Calculated properties

Calculations on Al(CH$_3$)$_3$* → Al(CH$_3$)$_2$* + CH$_3$* on F-precovered (11.9 nm⁻²) Al/Rh-terminated RhAl(110) (supercell area of 1.01 nm²) with rev-vdW-DF2 (remark: this method missed its lab check on clean surfaces' barriers; the surface itself rearranges; the layer rearranges into a lower form than its reference; an adsorbed state may be short-lived; it may split as it lands; the layer has a lower arrangement that the search missed; the saddle has no imaginary mode on a rigid slab; counts from the reactant's rearranged layer; may include a further rebuilding of the surface) yield an activation energy from the adsorbed reactant of 0.05 eV.